| formula | space group | functional | result |
|---|---|---|---|
| HfNb3Mn4 | P4/mmm | r²SCAN | interband part of Im ε(ω) at a photon energy of 0.5 eV 10; interband part of Im ε(ω) at a photon energy of 0.75 eV 12; interband part of Im ε(ω) at a photon energy of 1 eV 14; interband part of Im ε(ω) at a photon energy of 1.25 eV 18; interband part of Im ε(ω) at a photon energy of 1.5 eV 29; interband part of Im ε(ω) at a photon energy of 2 eV 38 |
| Gd2YN3 | P-3m1 | r²SCAN | interband part of Im ε(ω) at a photon energy of 3 eV 4.9; interband part of Im ε(ω) at a photon energy of 5 eV 4.6 |